With DFT (r2SCAN), we obtain for a (001)-oriented surface of BaF7P in No. 2 (a half-occupied layer of F termination above F and F, from the bulk band edges) an ionisation energy of 8.48 eV.
With DFT (r2SCAN), we obtain for the (10-14) surface of ilmenite-type ZnGeO3 in R-3 (ending in O over 2 O, from the bulk band edges) an ionisation energy of 8.01 eV.
With hybrid DFT (HSE06), we obtain for an iodine-for-tellurium substitution (I_Te) in PtSnTe in No. 29 (remark: further charges may be stable) a transition level ε(+1/0) measured from the VBM of 0.17 eV and a donor ionization energy (+1/0) of 0.00 eV.
With r²SCAN+rVV10, we obtain for a (110)-oriented surface of Hg2Se4Sn in No. 82 (a half-occupied layer of Se termination above Se and HgSn, from the bulk band edges) a CBM depth below vacuum of 5.51 eV.
Calculations on a phosphorus-for-chromium substitution (P_Cr) in scheelite-type CrO4Sr with r²SCAN with HSE06 band edges (remark: further charges may be stable) yield a number of unpaired spins in charge state 0 of 1 and a number of unpaired spins in charge state -1 of 0.00.
Calculations on a fluorine-for-oxygen substitution (F_O) in tetragonal BaO4W with r²SCAN with HSE06 band edges yield a transition level ε(+1/0) measured from the VBM of 4.27 eV, a donor ionization energy (+1/0) of 2.04 eV, an acceptor ionization energy (0/−1) of 4.96 eV and a transition level ε(0/−1) measured down from the CBM of 1.36 eV.
With hybrid DFT (HSE06), we obtain for a promethium-for-germanium substitution (Pm_Ge) in BaGeS4Si in No. 11 (remark: 4f levels left out) a transition level ε(+1/0) measured from the VBM of 2.80 eV, a donor ionization energy (+1/0) of 0.60 eV, an acceptor ionization energy (0/−1) of 3.04 eV and a transition level ε(0/−1) measured down from the CBM of 0.36 eV.
With r²SCAN with HSE06 band edges, we obtain for a zinc-on-beryllium antisite (Zn_Be) in BeO3Zn2 in No. 44 (in the growth that favours it most) a defect formation enthalpy with the Fermi energy at midgap of -0.01 eV.